First-principles data

Ni₂Ga₂Ge [#164] | DFT-r2SCAN | ε″ (interband, 0.5 eV) 27 | ε″ (interband, 0.75 eV) 24 | ε″ (interband, 1 eV) 28 | ε″ (interband, 1.25 eV) 26 | ε″ (interband, 1.5 eV) 27 | ε″ (interband, 2 eV) 20
Y3Pt9GaB2 [P-3m1] | DFT-r2SCAN | ε″ (interband, 0.5 eV) 16 | ε″ (interband, 0.75 eV) 35 | ε″ (interband, 1 eV) 48 | ε″ (interband, 1.25 eV) 38 | ε″ (interband, 1.5 eV) 29 | ε″ (interband, 2 eV) 27
CaScPd [#129] | DFT-r2SCAN | ε″ (interband, 0.5 eV) 34 | ε″ (interband, 0.75 eV) 27 | ε″ (interband, 1 eV) 21 | ε″ (interband, 1.25 eV) 24 | ε″ (interband, 1.5 eV) 22 | ε″ (interband, 2 eV) 12
TiV2Rh9 [P4/mmm] | DFT-r2SCAN | ε″ (interband, 0.5 eV) 39 | ε″ (interband, 0.75 eV) 52 | ε″ (interband, 1 eV) 69 | ε″ (interband, 1.25 eV) 67 | ε″ (interband, 1.5 eV) 69 | ε″ (interband, 2 eV) 65
Sc₂Nb [#12] | DFT-r2SCAN | ε″ (interband, 0.5 eV) 53 | ε″ (interband, 0.75 eV) 41 | ε″ (interband, 1 eV) 38 | ε″ (interband, 1.25 eV) 34 | ε″ (interband, 1.5 eV) 33 | ε″ (interband, 2 eV) 29
Sc₄NbRh₅ [#123] | DFT-r2SCAN | ε″ (interband, 0.5 eV) 94 | ε″ (interband, 0.75 eV) 58 | ε″ (interband, 1 eV) 33 | ε″ (interband, 1.25 eV) 28 | ε″ (interband, 1.5 eV) 19 | ε″ (interband, 2 eV) 12
Pd₈AuAs₂ [#12] | DFT-r2SCAN | ε″ (interband, 0.5 eV) 76 | ε″ (interband, 0.75 eV) 45 | ε″ (interband, 1 eV) 39 | ε″ (interband, 1.25 eV) 29 | ε″ (interband, 1.5 eV) 24 | ε″ (interband, 2 eV) 18
Mg₂Pd₄Zn₃ [#12] | DFT-r2SCAN | ε″ (interband, 0.5 eV) 46 | ε″ (interband, 0.75 eV) 34 | ε″ (interband, 1 eV) 25 | ε″ (interband, 1.25 eV) 18 | ε″ (interband, 1.5 eV) 15 | ε″ (interband, 2 eV) 9.9
Ca₆Pt₅Ag [#65] | DFT-r2SCAN | ε″ (interband, 0.5 eV) 28 | ε″ (interband, 0.75 eV) 31 | ε″ (interband, 1 eV) 45 | ε″ (interband, 1.25 eV) 52 | ε″ (interband, 1.5 eV) 36 | ε″ (interband, 2 eV) 12
D023 MgAg₃ | DFT-r2SCAN | ε″ (interband, 3 eV) 6.9 | ε″ (interband, 5 eV) 3.4
Yb₂InGe₂ [#127] | DFT-r2SCAN | ε″ (interband, 3 eV) 14 | ε″ (interband, 5 eV) 6.4
Sr₂Pt₃Zn₆ [#189] | DFT-r2SCAN | ε″ (interband, 3 eV) 7.9 | ε″ (interband, 5 eV) 4.2
yttrium hexaboride (YB₆) [#221] | DFT-r2SCAN | ε″ (interband, 0.5 eV) 5.4 | ε″ (interband, 0.75 eV) 1.6 | ε″ (interband, 1 eV) 0.63 | ε″ (interband, 1.25 eV) 0.38 | ε″ (interband, 1.5 eV) 0.42 | ε″ (interband, 2 eV) 0.66
Y₃NiAl₅ [#189] | DFT-r2SCAN | ε″ (interband, 3 eV) 15 | ε″ (interband, 5 eV) 8.3
Au₈Sn₂Si [#12] | DFT-r2SCAN | ε″ (interband, 3 eV) 8.7 | ε″ (interband, 5 eV) 5.4
LuRh₄B₄ [#142] | DFT-r2SCAN | ε″ (interband, 3 eV) 14 | ε″ (interband, 5 eV) 7.9
CoBiSb [#31] | DFT-r2SCAN | ε″ (interband, 3 eV) 30 | ε″ (interband, 5 eV) 8.2
CrB-type ZrPd | DFT-r2SCAN | ε″ (interband, 3 eV) 11 | ε″ (interband, 5 eV) 10
Sc₃Hf₂Al₃ [#71] | DFT-r2SCAN | ε″ (interband, 3 eV) 15 | ε″ (interband, 5 eV) 7.3
SrZn4Ga3 [P4/mmm] | DFT-r2SCAN | ε″ (interband, 3 eV) 21 | ε″ (interband, 5 eV) 4.8
Mg₂HfNb₃N₆ [#12] | DFT-r2SCAN | ε″ (interband, 3 eV) 4.7 | ε″ (interband, 5 eV) 4.1
Sr₄Ag₂Ga [#166] | DFT-r2SCAN | ε″ (interband, 3 eV) 4.8 | ε″ (interband, 5 eV) 3.8
Sr2Pd2Ga [C2/c] | DFT-r2SCAN | ε″ (interband, 0.5 eV) 57 | ε″ (interband, 0.75 eV) 47 | ε″ (interband, 1 eV) 41 | ε″ (interband, 1.25 eV) 31 | ε″ (interband, 1.5 eV) 22 | ε″ (interband, 2 eV) 13
ScCoRuSi₂ [#119] | DFT-r2SCAN | ε″ (interband, 3 eV) 12 | ε″ (interband, 5 eV) 8.1